At the DFT-r2SCAN level, TiMoSb4 in Cm shows a 3d-projected electron count per Ti site in the occupied bands of 3.0, a band center ε_3d − EF of occupied Ti states of -1.65 eV, a 4d-projected electron count per Mo site in the occupied bands of 5.5, a band center ε_4d − EF of occupied Mo states of -2.48 eV, a 5s-projected electron count per Sb site in the occupied bands of 1.6 and a band center ε_5s − EF of occupied Sb states of -9.59 eV.
According to r2SCAN+rVV10, Pa2OBr8 in Immm has an a-axis electron effective mass of 11 m₀.